SnPtS₃Te (No. 156), uniaxial ε_[11-20] = +1.6%, ε⊥ = 0 / vdW-DF3-opt1 / near-Fermi-level density of states (DOS, window half-width ≈ 0.2 eV) 0.246 states/eV per atom
InB₄AsPSb₃ (No. 1) / HSE06 / near-Fermi-level density of states (DOS, window half-width ≈ 0.2 eV) 0.106 states/eV per atom